Calculated properties

Task: estimate the r2SCAN ΔSCF on HSE06 geometries result for a Zn atom (bonded to 1 H at 1.63 Å and 3 O at 1.97 to 2.03 Å; bonded to the added H; 5.9 Å into the amorphous InGaZnO4 from the interface) at an O vacancy with added 2 H (charge +2; 6.8 Å into the amorphous InGaZnO4 from the interface) in a stack of amorphous Al₂O₃ film on amorphous InGaZnO₄ (remark: atoms' shifts narrowly missed their lab check; one small model of the interface; includes a wider rearrangement of the stack; atoms move off their sites).
Answer: Zn 2p core-level shift relative to the same atom in the defect-free structure 0.44 eV

Task: estimate the HSE06 ΔSCF result for a Zn atom (bonded to 5 O at 2.00 to 2.27 Å; bonded to the added O; 5.8 Å into the amorphous InGa3Zn2O8 from the interface) at interstitial O (charge 0; 6.4 Å into the amorphous InGa3Zn2O8 from the interface) in a stack of amorphous Al₂O₃ film on amorphous InGa₃Zn₂O₈ (remark: atoms' shifts narrowly missed their lab check; one small model of the interface; includes a wider rearrangement of the stack; atoms move off their sites).
Answer: Zn 2p XPS peak shift toward higher binding energy from the average position inside the amorphous InGa₃Zn₂O₈ before the defect is introduced 0.24 eV

Task: estimate the HSE06 ΔSCF on r2SCAN geometries result for a Zn atom (neighbours O at 1.93, 1.95 and 1.99 Å; H at 1.65 Å; nearest metal Zn at 2.73 Å; 1.65 Å from the defect) at an O vacancy holding one H (charge -1; as H on metal; the missing O was bonded to 2 In and 2 Zn; nearest metals In at 2.0 Å, Zn at 2.0 Å, In at 2.1 Å, Zn at 2.3 Å and Ga at 3.4 Å) in amorphous In-Ga-Zn-O (In:Ga:Zn = 2:1:2) (remark: not checked against measurements; a learned potential made the glass; it may ionize in a larger cell; metals trap two of the electrons, and in HSE06 such forms are almost never as stable as charge +1; without the cell's charged background, about 0.2 eV higher per unit of positive charge).
Answer: E_B(Zn 2p) − ⟨E_B(Zn 2p, defect-free film)⟩ 0.11 eV

Q: What does HSE06 ΔSCF on r2SCAN geometries give for a Zn atom (neighbours O at 1.90, 2.05, 2.07 and 2.39 Å; H at 1.64 Å; nearest metal Ga at 2.79 Å; 1.64 Å from the defect) at an O vacancy holding one H (charge -1; as H on metal; the missing O was bonded to 3 Ga and 1 Zn; nearest metals Ga at 1.5 Å, Ga at 1.8 Å, Zn at 2.2 Å, Ga at 2.4 Å and Zn at 3.4 Å) in amorphous In-Ga-Zn-O (In:Ga:Zn = 1:4:1) (remark: not checked against measurements; a learned potential made the glass; it may ionize in a larger cell; metals trap two of the electrons, and in HSE06 such forms are almost never as stable as charge +1; without the cell's charged background, about 0.2 eV higher per unit of positive charge)?
A: The E_B(Zn 2p) − ⟨E_B(Zn 2p, defect-free film)⟩ is -0.13 eV.

Task: estimate the r2SCAN ΔSCF result for a complex of a N-for-Se substitution and an Al-for-Zn substitution in zinc-blende ZnSe (charge 0, atom: Zn with 1 N at 2.02 Å and 3 Se at 2.53 to 2.55 Å, 2.0 Å from the defect) (remark: such values missed their lab check, which had only other elements).
Answer: Zn 2p core-level shift (CLS) referenced to the ideal bulk crystal -0.12 eV, Zn 2p initial-state CLS vs. defect-free bulk -0.23 eV and screening contribution to the Zn 2p binding-energy shift with respect to the pristine crystal 0.11 eV

Q: What does LAK ΔSCF on r2SCAN geometries give for a Zn atom (neighbours O at 1.94, 1.96 and 1.97 Å; H at 1.64 Å; nearest metal Zn at 2.89 Å; 1.64 Å from the defect) at an O vacancy holding one H (charge -1; as H on metal; the missing O was bonded to 2 In and 2 Zn; nearest metals In at 1.6 Å, In at 2.0 Å, Zn at 2.1 Å, Zn at 3.2 Å and Zn at 3.5 Å) in amorphous In-Ga-Zn-O (In:Ga:Zn = 5:1:3) (remark: not checked against measurements; a learned potential made the glass; metals trap two of the electrons, and in HSE06 such forms are almost never as stable as charge +1; without the cell's charged background, about 0.2 eV higher per unit of positive charge)?
A: The E_B(Zn 2p) − ⟨E_B(Zn 2p, defect-free film)⟩ is 0.05 eV.

Task: estimate the LAK ΔSCF on r2SCAN geometries result for a Zn atom (neighbours O at 1.91, 1.94, 2.16 and 2.26 Å; nearest metal Zn at 2.87 Å; 1.75 Å from the defect) at an O vacancy (charge +2; the missing O was bonded to 3 In and 1 Zn; nearest metals Zn at 1.8 Å, In at 2.5 Å, In at 2.7 Å, In at 2.7 Å and Zn at 3.0 Å) in amorphous In-Zn oxide (In:Zn = 1:1) (remark: not checked against measurements; a learned potential made the glass; includes a lasting rearrangement of the glass; without the cell's charged background, about 0.2 eV higher per unit of positive charge).
Answer: E_B(Zn 2p) − ⟨E_B(Zn 2p, defect-free film)⟩ 1.15 eV

Task: estimate the LAK ΔSCF on r2SCAN geometries result for a Zn atom (neighbours O at 1.93, 2.03, 2.31 and 2.31 Å; H at 1.61 Å; nearest metal In at 3.16 Å; 1.61 Å from the defect) at an O vacancy with one H 3.5 Å away (charge -1; as H on metal; the missing O was bonded to 3 In and 1 Zn; the metals nearest to the vacant site are In at 1.9 Å, In at 2.2 Å, In at 2.2 Å, In at 2.4 Å and Zn at 2.9 Å) in amorphous In-Ga-Zn-O (In:Ga:Zn = 4:2:3) (remark: not checked against measurements; a learned potential made the glass; it may ionize in a larger cell; metals trap two of the electrons, and in HSE06 such forms are almost never as stable as charge +1; without the cell's charged background, about 0.2 eV higher per unit of positive charge).
Answer: E_B(Zn 2p) − ⟨E_B(Zn 2p, defect-free film)⟩ -0.32 eV